First-principles data

compound; symmetry; case; theory; mean electron effective mass [electron masses]
C16H6Cl2N4; #14; under 4 GPa; r2SCAN meta-GGA; 1.64